DFT results

At the r²SCAN level, LiFeHf2O6 (R3) (remark: doubtful: two programs disagree under PBEsol) shows an energy of formation of -2.92 eV per atom.
According to r²SCAN, MgYPt2 (P4/mmm) has an energy of formation of -1.07 eV per atom.
According to LDA, ordered MgGe2S1.5Se1.5 (Cm) (remark: doubtful: it includes the strain energy of another functional's geometry) has an energy of formation of -0.63 eV per atom.
According to MACE-MPA-0 (machine-learned potential), Zr4Ta4AgAu3 (I4mm) has an energy of formation of -0.27 eV per atom.
At the PET-OMat-S (machine-learned potential) level, ordered Cd0.5Zn0.5Se0.5Te0.5 (R3m) shows an energy of formation of -0.50 eV per atom.
According to MACE-MPA-0 (machine-learned potential), AgZnSbO4 (I-4) has an energy of formation of -1.15 eV per atom.
According to MS-PBEl, Ce6Ga2ON (Fm-3m) (remark: doubtful: it includes the strain energy of another functional's geometry) has an energy of formation of -1.05 eV per atom.
According to r2SCAN+rVV10, Sr2MnZnO2S2 (Cm) (remark: doubtful: it includes the strain energy of another functional's geometry) has an energy of formation of -2.17 eV per atom.